DFT results

Calculations on a neutral Hf vacancy in HfZrSi2 (space group Pmn21) (32-atom cell) with DFT-PBE yield a N(E) within ~0.4 eV of E<sub>F</sub> of 0.375 states/eV per atom. With PBE+D3(BJ), we obtain for a 2D form of BiSbSeTe<sub>2</sub> (space group Pm, #6) (layer number N = 1) a formation energy from the elements of -0.13 eV atom⁻¹. With DFT-PBEsol, we obtain for AlScB<sub>2</sub>N<sub>4</sub> (space group Pm, #6) (remark: doubtful: the cell and its end members may not have kept one structure) an enthalpy of mixing ΔH<sub>mix</sub> from the Pmn21 end members AlBN<sub>2</sub> and ScBN<sub>2</sub> of 144.3 meV/atom. Experiment gives TiC (Fm-3m) a mean surface energy of 1.19 J/m² (face). With r2SCAN+rVV10, we obtain for the (001) surface of B1 titanium(IV) carbide (thickness t = 12.9 Å) (remark: doubtful: it includes the strain energy of another functional's geometry) a surface energy per unit area of 2.07 J m⁻².